DFT results

- TiN(111), with a full layer of O in the places of the next N, and H on one O in three, carrying the product of O-H* + RuCpEt(CO)2 → O-RuEt(CO)2* + CpH, reaction RuEt(CO)2* + H2 → RuH(CO)2* + C2H6, supercell area of 0.93 nm²: r2SCAN+rVV10 (remark: the precursor's own reaction is doubtful) d_TS(H–C) of the bond formed in the reaction 1.44 angstrom, d_TS(Ru–H) of the bond formed in the reaction 1.67 angstrom, interatomic H–H distance at the TS for a bond that breaks 1.17 angstrom, d_TS(Ru–C) of the bond cleaved in the reaction 2.27 angstrom, lower bound on the magnitude of the imaginary vibrational frequency at the transition state 994 cm⁻¹, ΔE_ZPE of the transition state with respect to the isolated reactants 0.13 eV
- a-HfO₂ (6.7 OH/nm²), reaction O-H* + HfCl4 → O-HfCl3* + HCl at a full inhibitor layer of benzotriazole (bound by benzotriazole + OH* → C6H4N3* + H2O; 4.2 per nm²), less one molecule per cell,, supercell area of 1.19 nm²: HSE06-D3(BJ)//r2SCAN+rVV10 (remark: not checked against measurements; an unconfirmed saddle; one patch of a glass that a learned potential made) transition-state energy relative to the separated reactants -0.19 eV, activation barrier relative to the adsorbed state 0.93 eV, ΔE_TS, inhibited minus uninhibited surface, each at its best site 1.57 eV
- clean (0001) facet of Ru, tricarbonyl(trimethylenemethane)ruthenium adsorbed on a full inhibitor layer of 1,2-ethanedithiol (bound by ethanedithiol → C2H5S2* + ½ H2; 3.2 per nm²), less one molecule per cell,, supercell area of 1.57 nm²: rev-vdW-DF2//r2SCAN+rVV10 (remark: not checked against measurements; the inhibitors move aside, over an unknown barrier) adsorption energy for molecular (undissociated) adsorption, negative if favorable -2.53 eV
- clean (110) facet of W, triethylaluminium adsorbed on a full inhibitor layer of aniline (bound by aniline → C6H6N* + ½ H2; 2.7 per nm²), supercell area of 1.48 nm²: transition-state theory on optB88-vdW//r2SCAN+rVV10 (remark: not checked against measurements; with estimated vibrations) Arrhenius activation energy of molecular desorption at 250 °C 1.41 eV, log10 of the molecular desorption rate constant in s⁻¹ at 150 °C 3.6, log10 of the molecular desorption rate constant in s⁻¹ at 250 °C 6.8, log10 of the molecular desorption rate constant in s⁻¹ at 350 °C 9.0
- clean (111) facet of Cu, reaction Si2Cl6 → Si2Cl5* + Cl* at a full inhibitor layer of aniline (bound by aniline → C6H6N* + ½ H2; 5.4 per nm²), 1.48 nm² supercell, gas pressure 10 Pa: transition-state theory on rev-vdW-DF2//r2SCAN+rVV10 (remark: not checked against measurements; a surface atom is drawn up, over an unknown barrier; from a constrained structure, not a true saddle; its electronic state is in doubt; with estimated vibrations) log10[k(400 °C)/s⁻¹] for the adsorbed precursor state reacting -16.3
- SiOCH, modeled as methylated amorphous SiO₂ with 2.8 Si-CH₃ and 1.4 OH per nm², dicobalt hexacarbonyl tert-butylacetylene adsorbed on a full inhibitor layer of (dimethylamino)trimethylsilane (bound by SiMe3(NMe2) + H* → SiC3H9* + C2H7N; 0.7 per nm²), 1.45 nm² supercell, gas pressure 10 Pa: transition-state theory on rev-vdW-DF2//r2SCAN+rVV10 (remark: not checked against measurements; one patch of a glass that a learned potential made; the slab may have a lower form; with estimated vibrations) log₁₀ of the equilibrium fractional surface coverage of the undissociated molecule at 250 °C, reactions excluded -9.8